Simulation summary

* Ti2SiC MAX phase: r2SCAN bulk modulus B0 175 GPa